formula & system & theory & remark & result \\
\hline
the gas-phase dissociation Mo(EtCp)(CO)2 → Mo(CO)2 + EtCp & - & B2GP-PLYP-D3(BJ)//ωB97X-D3(BJ) & not checked against measurements; a ground state's spin is unsure & bond dissociation energy at 0 K 4.66 eV \\
single adsorbed silver atom on bare (0001)-oriented theta-TaN terminated by its tantalum plane & - & RPBE & the same calculation in r2SCAN+rVV10 missed its lab check on barriers & lowest-barrier direction's hop activation energy 0.115 eV \\
the aqueous equilibrium [Hf(OH)4(H2O)2] + HCO3⁻ + H⁺ ⇌ [Hf(CO3)(OH)2(H2O)3] + H2O & ligand, in any protonation state: carbonate & LC-ωPBE-D3(BJ)/SMD//B3LYP-D4 with no outer waters and a literature proton hydration energy & not checked against measurements, and ωB97M-V/SMD's mean absolute error on binding constants is 8.1 log units & base-10 logarithm of the equilibrium constant at 25 °C 11.6 \\
SH⁻ + GeH$_3$ fragmentation channel of gas-phase GeH$_3$(SH)⁻ & - & ωB97M-V//ωB97X-D3(BJ) & not checked against measurements; the ion is at best metastable & ΔE of dissociation at 0 K 0.88 eV \\